DFT results

Within hybrid DFT (HSE06), Mn on the Ga site neighboring Ca on the Ga site (Mn_{Ga}–Ca_{Ga}) in GaN (gallium(III) nitride) (total magnetic moment 2 μB for q = +1 and 3 μB for q = 0) (remark: such values missed their lab check) is found to have a Franck–Condon energy EFC in final charge state +1, from the ground-state geometry of initial charge state 0 of 0.64 eV, a Huang–Rhys factor in charge state +1, starting from the geometry of charge state 0 of 12, a 1D effective phonon energy ħΩ, charge +1, +1/0 CCD of 50 meV, a Franck–Condon energy EFC in final charge state 0, from the ground-state geometry of initial charge state +1 of 0.75 eV, a Huang–Rhys factor in charge state 0, starting from the geometry of charge state +1 of 14 and a 1D effective phonon energy ħΩ, charge 0, +1/0 CCD of 50 meV.